DFT results

cubic NaTh3 (#221); r2SCAN meta-GGA; lattice constant a 5.034 Å
monoclinic ordered Mg0.25Zn0.75S0.75Se0.25 (#6); TASK; electron effective mass 0.25 electron masses